Simulation summary

## the reaction CHNH2* → CNH2* + H* on Mo(110)
RPBE//rev-vdW-DF2 results
remark: not checked against measurements
reaction energy (each species adsorbed separately): -0.54 eV